First-principles data

crystal; case; functional; remark; d(Si–Cl) of the new bond in the product [Å]
Si2N2O (amorphous, surface groups per nm²: 1.7 NH2, 3.4 OH, 3.4 NH); etch step (*N)(*O)2Si(NH2) + HCl(g) → (*N)(*O)2SiCl + NH3(g) (HCl replacing NH2), at the Si that starts bonded to O at 1.63, O at 1.64, N at 1.71 and N at 1.72 Å, whose 1.71 Å bond breaks, 1.18 nm² cell; r²SCAN+rVV10; "its edge-sharing tetrahedra may be unusually reactive; one patch of a glass that a learned potential made; one site of one small amorphous model; the surface is metastable, as it has a lower form"; 2.05